With r2SCAN + T-matrix and Boltzmann transport, we obtain for P replacing Al in B3 aluminum antimonide (neutral, defect concentration 1 × 10²⁰ cm⁻³) (remark: this method missed its lab check) a reduction in lattice thermal conductivity at 300 K of 69 % and a Δ(1/κ) at 300 K of 35 m K/kW. Calculations on Sb on In's site in zinc-blende InP (F-43m) (neutral, 1e20 defects/cm³) with r2SCAN + T-matrix and Boltzmann transport (remark: this method missed its lab check) yield a reduction in lattice thermal conductivity at 300 K of 73 % and a Δ(1/κ) at 300 K of 43 m K/kW. With HSE06 (partly with r2SCAN force constants) + T-matrix and Boltzmann transport, we obtain for Al replacing In in w-indium(III) nitride (defect charge q = 0, n_def = 1 × 10^20 cm^-3, orientation-averaged) (remark: the same calculation in r2SCAN missed its lab check) a reduction in lattice thermal conductivity at 300 K of 45 % and a Δ(1/κ) at 300 K of 6.2 m K/kW. Calculations on interstitial Cu in zinc-blende GaAs (F-43m) (charge +1, no free-carrier scattering, 1e20 defects/cm³) with r2SCAN + T-matrix and Boltzmann transport (remark: this method missed its lab check on dopants that give free carriers; the defect's scattering is probably a little low; rough, as an atom is too loosely held to be harmonic) yield a reduction in lattice thermal conductivity at 300 K of 36 % and a Δ(1/κ) at 300 K of 13 m K/kW.